{"formula": "stack of 5 WSe2 monolayers arranged as AbA BcB AbA BaB AbA", "case": "anion positions in capital letters, lowest atomic plane first", "xc": "r²SCAN+rVV10", "remark": "not checked against measurements", "E_CBM at wave vector 0.53 × ΓK w.r.t. the vacuum above the top surface [eV]": -3.828, "projected weight of the lowest-energy conduction band state on layer 1 from the bottom [%]": 4, "projected weight of the lowest-energy conduction band state on layer 2 from the bottom [%]": 12, "projected weight of the lowest-energy conduction band state on layer 3 from the bottom [%]": 33, "projected weight of the lowest-energy conduction band state on layer 4 from the bottom [%]": 36, "projected weight of the lowest-energy conduction band state on layer 5 from the bottom [%]": 15}
{"formula": "5-layer WS2 with AbA CaC AcA CbC BcB stacking", "case": "anion positions in capital letters, lowest atomic plane first", "xc": "HSE06 on r²SCAN+rVV10 geometries", "remark": "not checked against measurements", "E_CBM at wave vector 0.53 × ΓK w.r.t. the vacuum above the top surface [eV]": -3.863, "projected weight of the lowest-energy conduction band state on layer 1 from the bottom [%]": 8, "projected weight of the lowest-energy conduction band state on layer 2 from the bottom [%]": 31, "projected weight of the lowest-energy conduction band state on layer 3 from the bottom [%]": 37, "projected weight of the lowest-energy conduction band state on layer 4 from the bottom [%]": 18, "projected weight of the lowest-energy conduction band state on layer 5 from the bottom [%]": 6}
{"formula": "a 5-layer stack of MoS2 in AbA CaC AbA BaB AbA stacking", "case": "sites lettered from the bottom, anions in capitals", "xc": "HSE06 on r²SCAN+rVV10 geometries", "remark": "not checked against measurements", "EC(K) − E_vac,top [eV]": -4.270, "projected weight of the lowest-energy conduction band state on layer 1 from the bottom [%]": 0.00, "projected weight of the lowest-energy conduction band state on layer 2 from the bottom [%]": 100, "projected weight of the lowest-energy conduction band state on layer 3 from the bottom [%]": 0.00, "projected weight of the lowest-energy conduction band state on layer 4 from the bottom [%]": 0.00, "projected weight of the lowest-energy conduction band state on layer 5 from the bottom [%]": 0.00}
{"formula": "a parallel bilayer of BN in Ab Bc stacking", "case": "at -4% biaxial strain, sites lettered from the bottom, anions in capitals", "xc": "HSE06 on r²SCAN+rVV10 geometries", "remark": "not checked against measurements; the conduction edge is a shallow state that may depend on the vacuum's width", "E_CBM(Γ) − E_vac (top side) [eV]": -0.733, "projected weight of the lowest-energy conduction band state on layer 1 from the bottom [%]": 44, "projected weight of the lowest-energy conduction band state on layer 2 from the bottom [%]": 56}